Q: What does GGA-PBE give for a neutral H interstitial in HfSn3O8 (space group Cmmm) (24-atom cell, from the pure elements)?
A: The formation energy is 0.87 eV.

Task: estimate the r²SCAN result for a neutral Co vacancy (VCo) (4-fold site) in Hf<sub>4</sub>Co<sub>7</sub>Ge<sub>6</sub> (space group Im-3m, no. 229) (34-atom cell, from the pure elements).
Answer: formation energy 1.51 eV

Task: estimate the SevenNet-l3i5 (machine-learned potential) result for a neutral Hf vacancy (VHf) in Hf<sub>2</sub>TaC<sub>3</sub> (space group I4/mmm, no. 139) (30-atom cell, from the pure elements).
Answer: formation energy 6.99 eV

Q: What does PBEsol+D3 give for a neutral Sb-on-Te antisite (3-fold site) in Sb2Te3 (space group R-3m) (35-atom cell, Te-rich) (remark: doubtful: it includes the strain energy of another functional's geometry)?
A: The formation energy is 0.82 eV.

Task: estimate the GGA-PBE result for a neutral N vacancy (site 4 of 4) in GeSi2N4 (space group P21/m) (28-atom cell, from the pure elements).
Answer: formation energy 3.23 eV

Q: What does PET-OMat-S (machine-learned potential) give for a neutral Zr vacancy in HfZrSe2Te2 (space group P2/m) (24-atom cell, from the pure elements) (remark: doubtful: it includes the strain energy of another functional's geometry)?
A: The formation energy is 4.89 eV.

Task: estimate the GGA-PBE result for a neutral Cd vacancy (VCd) in MgCdGe<sub>2</sub>As<sub>4</sub> (space group I-4, no. 82) (32-atom cell, from the pure elements) (remark: doubtful).
Answer: formation energy 2.20 eV

Q: What does GGA-PBE give for a neutral Mn vacancy (VMn) in L21 MnNi<sub>2</sub>In (32-atom cell, from the pure elements)?
A: The formation energy is 1.45 eV.

Task: estimate the optB88-vdW result for a neutral native Te interstitial (Te<sub>i</sub>) in Mo<sub>3</sub>S<sub>4</sub>SeTe (space group Cm, no. 8) (27-atom cell, from the pure elements) (remark: doubtful: it includes the strain energy of another functional's geometry).
Answer: formation energy 5.65 eV

Q: What does GGA-PBEsol give for neutral Ga on the In site (GaIn) in In<sub>2</sub>GaAlO<sub>6</sub> (space group P-6m2, no. 187) (30-atom cell, from the pure elements)?
A: The formation energy is -0.37 eV.

Q: What does AM05 give for a neutral Co vacancy (VCo) in CoNiSi<sub>4</sub> (space group R-3m, no. 166) (24-atom cell, from the pure elements) (remark: doubtful: it includes the strain energy of another functional's geometry)?
A: The formation energy is 3.21 eV.

Q: What does PW91 give for a neutral In vacancy (site 1 of 3) in In3AlN4 (space group P3m1) (32-atom cell, from the pure elements) (remark: doubtful: it includes the strain energy of another functional's geometry)?
A: The formation energy is 5.99 eV.